[DFT-PBE] Fe3GaB (space group Pm-3m), spins ferromagnetic: electronic density of states near the Fermi level (within about 0.4 eV) = 0.916 states/eV per atom, spin polarisation near the Fermi level = -49.17 %, maximum spin magnetic moment on a single atom = 1.625 μ_B
[DFT-HSE06] MnNiCl4, sheet, on the lattice of CdNiCl4: theoretical bandgap energy = 3.7 eV